- beta-Si3N4 [P63/m], B on Si's site next to a vacancy of N, charge +1, spin 1/2, on the N site with 3 Si at a mean 1.73 Å, about Cs symmetry: HSE (remark: this charge is never the stable one) net spin on all the B atoms 0.02 electrons, net spin on all the N atoms 0.34 electrons, net spin on all the Si atoms 0.65 electrons
- diamond cubic Si [Fd-3m], Cl on Si's site: DD-RSH-CAM (remark: a charge may not be stable) transition level above valence band (+2/+1) 0.14 eV, transition level below conduction band (+2/+1) 0.95 eV